Computed values

Compound & Case & Method & Remark & Harmonic O-H stretching frequency [cm⁻¹] & O-H bond length [Å] & Bader charge on H [e] \\
\hline
interstitial H in amorphous InGaZnO4 (cooled at 270 K/ps) & charge +1, as a hydroxyl whose O is bonded to Ga at 1.88 Å, In at 2.24 Å, Zn at 2.25 Å, with the next O 1.74 Å from H & DFT-r2SCAN & a learned potential made the glass; this method's wavenumbers just missed their lab check & 3052 & 1.001 & 0.63 \\